First-principles data

- gas-phase conversion of RhH(CO)4 to Rh(CH3O)(CO)4 via protonolysis by CH3OH with release of H2: CCSD(T)//ωB97X-D3(BJ) (remark: the same calculation in ωB97M-V missed its lab check on transition metals' reaction enthalpies) molar reaction enthalpy ΔrH at T = 298 K 99.6 kJ mol⁻¹
- (2×1)-reconstructed Si(100) carrying one H on every dimer atom, etch step (*Si)2(*SiH)SiH + H2O(g) + H2O(g) → (*Si)(*SiH)SiH(OH) + *SiH + H2O(g) (H2O breaking the Si-Si back bond, with a second H2O as the proton's relay), surface area of 1.18 nm² per cell: rev-vdW-DF2//r²SCAN+rVV10 (remark: not checked against measurements) total binding energy of the two co-adsorbed molecules before reaction (negative if bound) -0.56 eV, net reaction energy including product desorption, relative to the separated reactants -0.01 eV, energy change from the separated reactants to the products as adsorbed, desorption not included -0.36 eV, energy change on desorption of the gaseous product 0.35 eV
- gas-phase dissociative electron attachment e⁻ + Ni(NMe2)2 → Ni(NMe2)⁻ + NMe2: ωB97M-V//ωB97X-D3(BJ) (remark: not checked against measurements; a ground state's spin is unsure) thermochemical onset at 0 K 2.02 eV
- pair of neutral In and Ir atoms in vacuum, pair energy minus the sum of the isolated-atom energies, lowest state found: scalar-relativistic PBE0 (remark: not checked against measurements) pair potential V(r) at r = 0.4 Å 8287.7 eV, pair potential V(r) at r = 0.45 Å 5748.3 eV, pair potential V(r) at r = 0.5 Å 4114.9 eV, pair potential V(r) at r = 0.6 Å 2259.7 eV, pair potential V(r) at r = 0.7 Å 1294.7 eV, pair potential V(r) at r = 0.8 Å 759.4 eV
- ZnInGaO4 (R3m), As on Ga's site, with the pure elements as reservoirs: r²SCAN with HSE06 band edges (remark: not checked against measurements) energy of defect formation with the Fermi level at the gap centre 1.88 eV, energetically most favorable charge state, Fermi level halfway between VBM and CBM 2 e
- amorphous phase of In-Ga-Zn-O with 1:1:4 cation stoichiometry, Zn atom (bonded to 4 O at 1.86 to 2.11 Å), defect-free quenched configuration #4: HSE06 on r²SCAN geometries (remark: such values missed their lab check; a learned potential made the glass) ⁶⁷Zn quadrupolar coupling constant C_Q -24.9 MHz
- N on O's site in a stack of amorphous Al2O3 between W(110) electrodes, 1.4 Å from the electrode's outer plane at interface 1, at a site bonded to 1 Al + 3 W, 8.8×10¹³ per cm²: DFT (PBEsol) (remark: one site in one model; not checked against measurements) ΔEf at the gate-electrode Fermi level, N2 and O2 molecules as references 1.94 eV
- amorphous phase of In-Ga-Zn-O with 5:1:6 cation stoichiometry, In atom (bonded to 5 O; 2.57 Å from the defect) at an O vacancy holding two H (charge +2; as one H on metal and a hydroxyl; the missing O was bonded to 3 In; nearest metals In at 2.0 Å, In at 2.3 Å, In at 2.6 Å, In at 2.9 Å and In at 3.3 Å): r2SCAN meta-GGA (remark: not checked against measurements; a learned potential made the glass; without the cell's charged background, about 0.2 eV higher per unit of positive charge; with the core hole its sign may differ) initial-state contribution to the In 1s binding energy shift from the average over In atoms in the defect-free film 0.60 eV, initial-state chemical shift of the In 1s XPS binding energy from the same atom's defect-free value 0.69 eV
- clean TiN(100), reaction Hf(NMe2)4 → C8H23HfN4* + H* (by C-H scission, on the surface's metal atoms; Hf(NMe2)4 = tetrakis(dimethylamido)hafnium) at a full inhibitor layer of butanethiol (bound by BuSH → C4H9S* + ½ H2; 5.6 per nm²), less one molecule per cell,, 1.78 nm² slab cell, gas phase at 10 Pa: transition-state theory on r²SCAN+rVV10 (remark: not checked against measurements; from a constrained structure, not a true saddle; its electronic state is in doubt; the reference layer relaxed to a lower form; with estimated vibrations) log10 of the forward prefactor in s⁻¹ at 250 °C, with the adsorbed state as the initial state 7.8, log10[k(250 °C)/s⁻¹] for the adsorbed precursor state reacting -23.4
- gas-phase dissociative electron attachment e⁻ + ZrMeF3 → ZrF3 + CH3⁻: ωB97M-V//ωB97X-D3(BJ) (remark: not checked against measurements) thermochemical onset at 0 K 3.12 eV
- Rh substituting for Al at the asymmetric 52.2° grain boundary (3 -4 0)/(2 -11 10) (Σ75) in CsCl-type RhAl, lowest arrangement found, 3.01 antisite atoms per nm²: DFT (PBEsol) (remark: not checked against measurements) mean segregation energy E_seg per antisite atom referenced to a substitutional site in bulk RhAl (negative = favorable) -1.25 eV
- O vacancy holding one H in amorphous In-Zn oxide (In:Zn = 1:1), average over sites: r2SCAN meta-GGA (remark: a learned potential made the glass; not checked against measurements; leaves out levels buried in the valence band, so may be too shallow; some of its traps are shallow in r2SCAN, and may ionise in a larger cell) filled Kohn-Sham defect level relative to the conduction band minimum, charge -1 0.12 eV